Q: What does r²SCAN give for Ni6RhCo in P4/mmm (remark: doubtful: it includes the strain energy of another functional's geometry)?
A: The heat of formation is 0.02 eV per atom.

Task: estimate the PET-OMat-S (machine-learned potential) result for Ta3W4 in I4/mmm.
Answer: heat of formation -0.10 eV per atom

Q: What does r²SCAN give for CaYAg2Ga4 in Amm2?
A: The heat of formation is -0.47 eV per atom.

Task: estimate the RPA@r²SCAN result for PbSrPBr in R3m.
Answer: heat of formation -1.28 eV per atom

Q: What does SevenNet-l3i5 (machine-learned potential) give for FeCoAl2 in P4/mmm?
A: The heat of formation is -0.52 eV per atom.

Q: What does r²SCAN give for Na3AsS4 in I-43m?
A: The heat of formation is -0.94 eV per atom.

Task: estimate the r²SCAN+rVV10 result for Ir2AuCu21 in P2/m (remark: doubtful: it includes the strain energy of another functional's geometry).
Answer: heat of formation 0.05 eV per atom

Task: estimate the TM result for Co5CuIn6 in Cmmm (remark: doubtful: it includes the strain energy of another functional's geometry).
Answer: heat of formation 0.04 eV per atom